Ag2SiTe3 (#44)
functional: PBEsol
heat of formation: -0.01 eV/atom

Fr2NaGaF6 (#225)
functional: LDA+SOC
heat of formation: -2.97 eV/atom

MgCu2SiOTe3 (Cm)
functional: MACE-MPA-0 (machine-learned potential)
heat of formation: -0.59 eV/atom

La3YIn4O12 (Pm)
functional: HSE06
heat of formation: -2.60 eV/atom

MgZn3S3Se (#38)
functional: optB88-vdW
heat of formation: -1.07 eV/atom

Ti3ZrRu4 (Pmmm)
functional: PBEsol
heat of formation: -0.69 eV/atom

Zn2CdSe3 (#24)
functional: HSE06
heat of formation: -0.67 eV/atom

Hg2Zn4Se3Te3 (#156)
functional: PET-OMAD-S (machine-learned potential)
heat of formation: -0.37 eV/atom